| Compound | Space group | System | Method | Work function [eV] |
|---|---|---|---|---|
| tetragonal FeCoPtNi | I-4m2 | (100) face, 7.3 Å film | HISS | 4.30 |
| rhombohedral WCo | R-3m | (10-10) face, 3.9 Å film | PBEsol | 4.67 |
| tetragonal Zn2In3 | P4/mbm | (100) face, 10.8 Å film | r2SCAN+SOC | 4.19 |
| tetragonal Ti4AuIn3 | P4/mmm | (110) face, 10.4 Å film | r²SCAN | 4.16 |
| orthorhombic LaZn2GaGe | Imm2 | (010) face, 8.6 Å film | BLYP | 3.23 |
| tetragonal LaCo4B4 | P42/n | (001) face, 7.5 Å film | r²SCAN | 3.67 |
| rhombohedral Sc2BiS | R-3m | (11-20) face, 5.7 Å film | r²SCAN | 3.85 |
| TiRu2Ge | Fm-3m | (110) surface, 10.6 Å film | PBEsol | 4.44 |